Calculated properties

B20 cobalt monosilicide, Bi replacing Si, 1 out of 16 by MACE-MPA-0 (machine-learned potential) → substitution energy 4.29 eV